First-principles data

Within DFT (PBE), CoTi4Ge7 (No. 119) is found to have a lattice constant a of 3.679 Å and a lattice constant c of 27.97 Å.
Within DFT (PBEsol), BCT-ZnO ((001) in-plane biaxial strain of +1%) (remark: doubtful) is found to have a mean electronic relative permittivity of 5.455 and a long-wavelength refractive index (mean over directions) of 2.336. Experimentally, unstrained ZnO (P63mc) has an electronic permittivity of 3.7 (optical frequencies). Experimentally, unstrained ZnO (zincite, P63mc) has a refractive index of 2.004 (at 589 nm).